Computed values

According to r²SCAN+D3(BJ), Fe_{Mo} (next to 5 S and 1 Se) in monoclinic Mo₃WS₅Se₃ (Pm, no. 6) (1 of 6 replaced) has a length of lattice vector a of 5.562 Å, a b lattice parameter of 3.232 Å, a unit-cell parameter c of 12.60 Å, a mean distance between the dopant and its 6 nearest neighbours of 2.377 Å and a relative change in volume per atom of -0.273 %.